{"compound": "Ba4Nb9O16", "space_group": "I4/mmm, no. 139", "method": "DFT (r2SCAN)", "shear modulus [GPa]": 100, "Young's modulus [GPa]": 252}
{"compound": "NaLiGa2Ge2Se8", "space_group": "P-4", "method": "r2SCAN+rVV10", "shear modulus [GPa]": 11, "Young's modulus [GPa]": 29}
{"compound": "Gd6MoO12", "space_group": "R-3, no. 148", "method": "DFT (r2SCAN)", "shear modulus [GPa]": 67, "Young's modulus [GPa]": 174}
{"compound": "Na2FeO4 (sodium ferrate(VI))", "space_group": "Cmcm, no. 63", "method": "r2SCAN+U+rVV10", "shear modulus [GPa]": 21, "Young's modulus [GPa]": 54}
{"compound": "Ni4Sn3Sb", "space_group": "Pmm2", "method": "r2SCAN+rVV10", "shear modulus [GPa]": 61, "Young's modulus [GPa]": 158}
{"compound": "CuAg5", "space_group": "Cmmm, no. 65", "method": "DFT (r2SCAN)", "shear modulus [GPa]": 30, "Young's modulus [GPa]": 82}
{"compound": "Zr8O2N3", "space_group": "C2/m", "method": "DFT (r2SCAN)", "shear modulus [GPa]": 109, "Young's modulus [GPa]": 274}
{"compound": "Ba2Th2ScSb3S2", "space_group": "I4/mmm, no. 139", "method": "r2SCAN+rVV10", "shear modulus [GPa]": 34, "Young's modulus [GPa]": 87}
{"compound": "Pd2PtB", "space_group": "C2/c, no. 15", "method": "DFT (r2SCAN)", "shear modulus [GPa]": 49, "Young's modulus [GPa]": 136}
{"compound": "HfSi2N4", "space_group": "P-3m1, no. 164", "method": "DFT (r2SCAN)", "shear modulus [GPa]": 84, "Young's modulus [GPa]": 196}
{"compound": "KZr2O2N", "space_group": "R-3m, no. 166", "method": "DFT (r2SCAN)", "shear modulus [GPa]": 90, "Young's modulus [GPa]": 223}
{"compound": "SrThW4Si4C2", "space_group": "P4/mmm, no. 123", "method": "DFT (r2SCAN)", "shear modulus [GPa]": 115, "Young's modulus [GPa]": 284}